First-principles data

PbHgP₂ in I4̄2d by r2SCAN meta-GGA => formation enthalpy 0.16 eV per atom
La5ThIn2 in P4/mmm by r2SCAN meta-GGA => calculated density 7.43 g/cm^3, energy above the convex hull of competing phases 35 meV/atom, E_coh 4.15 eV per atom, DOS at E_F 1.23 per eV per atom